Calculated properties

Task: estimate the r²SCAN result for CdSr<sub>3</sub>Na<sub>3</sub> in Imm2, orthorhombic.
Answer: volume per atom 42.1 A^3/atom